Computed values

| formula | space group | system | functional | remark | uniaxial stress (tension positive) [GPa] |
|---|---|---|---|---|---|
| beta-Si3N4 | P63/m | +3% uniaxial strain along [0001], other dimensions held | PBEsol | - | 14.74 |
| Cu2ZrP2 | P-3m1 | uniaxial [0001] strain of -2.4% | PBEsol | doubtful | -4.895 |
| Ge2BiGaTe5 | P3m1 | +2% uniaxial strain along [1-100] | rev-vdW-DF2 | - | 0.476 |
| RhCuAl4 | I422 | uniaxial [001] strain of +1% | PBEsol | - | 1.657 |
| Ru2Ni2CuAl5 | P2/m | +1.2% uniaxial strain along [001] | PBEsol | doubtful | 2.378 |
| Si5GeN8 | Pm | ε = +3% along [100], all other strain components zero | PBEsol | - | 10.77 |
| BaSrHf2O6 | P4/mmm | +2.4% uniaxial strain along [110] | PBEsol | - | 6.720 |
| RuCuAl4 | P21/m | uniaxial [001] strain of -1.5% | PBEsol | doubtful | -1.842 |
| CuIn3As2Se2 | P-4m2 | uniaxial [110] strain of -3% | PBEsol | doubtful | -1.017 |
| Si2GeO6 | C222 | ε = +2.4% along [100], all other strain components zero | PBEsol | - | 4.507 |
| AuCuCd2Pb2 | F222 | uniaxial [001] strain of -1.5% | PBE | doubtful | -0.672 |
| RuIrNiCu | Pmm2 | ε = -1.5% along [100], all other strain components zero | PBE | doubtful | -7.209 |
| MgGePBi | R3m | uniaxial [1-100] strain of -1.6% | PBE | doubtful: the k-mesh, or the interpolation on it, may be too coarse | -1.344 |
| Mn3PtO | P-4m2 | uniaxial [110] strain of +0.8% | PBEsol | - | 1.569 |
| WMoO6 | P21 | uniaxial [100] strain of +0.75% | PBEsol | - | 0.631 |
| SnSi7 | Cm | ε = +4.5% along [100], all other strain components zero | r2SCAN | - | 7.182 |
| copper(II) sulfide | P42/mmc | ε = +1.6% along [100], all other strain components zero | PBEsol | doubtful | 1.678 |
| Ti3V2N5 | R-3m | uniaxial [0001] strain of +2% | r2SCAN | - | 8.463 |
| InAl5Sb6 | C222 | ε = +3.6% along [100], all other strain components zero | PBEsol | - | 2.668 |
| SnGe3O8 | C2/m | +0.5% uniaxial strain along [001] | LDA | doubtful: the cell may not be fully relaxed | 0.945 |
| TiSn3S5Se3 | P3m1 | uniaxial [1-100] strain of -2.4% | PBE+D3(BJ) | - | -2.740 |
| bcc iron | Im-3m | uniaxial [001] strain of +2.4% | PBEsol | doubtful | 4.808 |
| InAl5 | P2/m | uniaxial [001] strain of +1.2% | PBE | - | 1.489 |
| Ge2BiSb3Te8 | Cm | +3% uniaxial strain along [010] | SevenNet-l3i5 (machine-learned potential) | - | 0.695 |
| TiCuAl2 | Imm2 | uniaxial [010] strain of +1.5% | PBE | doubtful | 2.788 |
| Co2PtPd | Cmmm | uniaxial [001] strain of +2% | EAM (force field) | - | 3.132 |
| Cd6Se5Te | R3 | ε = +2% along [0001], all other strain components zero | LDA | - | 1.724 |
| alumina | R3m | ε = +1.5% along [11-20], all other strain components zero | PBE | - | 5.303 |
| ScInN2 | C2/m | ε = +2.4% along [001], all other strain components zero | PBE | - | 7.104 |
| HfMoO5 | C2/m | uniaxial [100] strain of -1.6% | PBEsol | doubtful | -1.157 |
| Pt2CuAl | P4/mmm | +1.5% uniaxial strain along [110] | LDA | doubtful | 3.370 |
| Ge3Si3N8 | C2 | ε = -4.5% along [001], all other strain components zero | PBEsol | - | -15.00 |